Calculated properties

WRhNi$_2$ (#123) was studied in r2SCAN, where its elastic stiffness c13 equals 232.3 GPa, its elastic stiffness c33 equals 332.1 GPa, its elastic stiffness c44 equals 141.0 GPa, its Poisson's ratio ν$_H$ in the Hill approximation equals 0.352, its longitudinal sound velocity v$_l$ (polycrystalline) equals 5.459 km s⁻¹ and its v$_t$ (polycrystal) equals 2.606 km s⁻¹.

Sc2S2Se (R-3m) was studied in rev-vdW-DF2, where its elastic stiffness c13 equals 12.83 GPa, its elastic stiffness c33 equals 43.69 GPa, its elastic stiffness c44 equals 10.02 GPa and its Poisson's ratio ν$_H$ in the Hill approximation equals 0.257.